DFT results

With PBEsol+D3, we obtain for ordered InGa0.5Al0.5Se3 (No. 187) (remark: doubtful) an elastic constant C44 of 31.04 GPa, a Poisson's ratio (Hill average) of 0.367, a longitudinal speed of sound in a polycrystal of 4.146 km/s, a transverse speed of sound in a polycrystal of 1.899 km/s and an elastic Debye temperature of 219.6 K.
Calculations on ordered Cd0.5Zn0.5SiO3 (No. 146) with MACE-MPA-0 (machine-learned potential) yield a lowest optical phonon at the zone centre (negative if imaginary) of 82.80 cm⁻¹.
With HSE06@PBE, we obtain for ordered GeS0.5Se0.25Te0.25 (No. 6) ((001) biaxial strain, ε = +3%) a calculated smallest direct gap of 1.275 eV.
With MACE-MPA-0 (machine-learned potential), we obtain for ordered Hf0.5Ti0.5NbO4 (No. 35) ((010) biaxial strain, ε = +3%) an energy relative to the unstrained cell of 26.15 meV/atom and a mean in-plane stress, positive in tension of 10.71 GPa.